Computed values

| crystal | system | theory | remark | adsorbate-induced shift in the spin moment of the FM slab [μB per molecule] |
|---|---|---|---|---|
| adsorbate-free Co(0001) surface | ordered monolayer of the thiol C8H18S (R-SH → RS* + ½ H2, R = octyl), coverage 4.76 molecules nm⁻², 1 per surface cell | optB88-vdW on rev-vdW-DF2 geometries | not checked against measurements; uncertain by about 0.2 μB | -0.7 |